DFT results

## α-quartz silicon(IV) oxide, Fe replacing Si, charge -2, spin 2, about C2 symmetry, nucleus: O with 2 Si at 1.59 to 1.63 Å, 4.44 Å from the atom with the most spin, mean of 2 alike
r2SCAN on HSE06 geometries results
remark: in a test radical the isotropic part was over 25% off the all-electron value
¹⁷O hyperfine coupling (A_xx + A_yy + A_zz)/3: -1.02 MHz
anisotropic ¹⁷O hyperfine coupling constant b (A∥ = a + 2b): -0.16 MHz

## monoclinic HfO2 [P21/c], La on Hf's site, charge +1, spin 1, about C1 symmetry, nucleus: O with 1 O at 2.10 Å and 4 Hf at 2.20 to 2.45 Å, 2.1 Å from the atom with the most spin
PBEsol on HSE06 geometries results
remark: a lower, rearranged state exists
¹⁷O hyperfine coupling (A_xx + A_yy + A_zz)/3: -26.1 MHz
anisotropic ¹⁷O hyperfine coupling constant b (A∥ = a + 2b): -30.0 MHz
C_Q(¹⁷O): -5.54 MHz
spin density integrated over the atom's Voronoi cell: 0.383 electrons

## hafnium zirconate [Pc], Ga replacing Hf, polar orthorhombic phase, Hf and Zr in alternate (001) planes, charge -2, spin 1/2, about C1 symmetry, nucleus: O with 1 Ga at 1.99 Å and 2 Zr at 2.01 to 2.13 Å, 1.99 Å from the atom with the most spin
HSE06 results
remark: this charge is never the stable one
¹⁷O hyperfine coupling (A_xx + A_yy + A_zz)/3: -37.0 MHz
anisotropic ¹⁷O hyperfine coupling constant b (A∥ = a + 2b): -4.78 MHz
C_Q(¹⁷O): -2.51 MHz
η_EFG: 0.74
spin density integrated over the atom's Voronoi cell: 0.034 electrons
s contribution to the site's PAW-sphere spin magnetisation: 0.004 electrons

## zinc monoxide, defect pair of F replacing O and a Zn vacancy defect, charge 0, spin 1/2, about C1 symmetry, nucleus: O with 4 Zn at 1.96 to 1.99 Å, 3.02 Å from the atom with the most spin
DD-PBE0 on HSE06 geometries results
¹⁷O hyperfine coupling (A_xx + A_yy + A_zz)/3: -3.29 MHz
anisotropic ¹⁷O hyperfine coupling constant b (A∥ = a + 2b): -5.68 MHz
C_Q(¹⁷O): -0.54 MHz
spin density integrated over the atom's Voronoi cell: 0.030 electrons